DFT results

According to sX-LDA, BiAs2InSe2Te4 in Pm has a calculated smallest direct gap of 0.372 eV. At the DFT-r2SCAN level, Ag2HgSiOTe3 in Cm, no. 8 shows a volume of 28.3 Å³ per atom.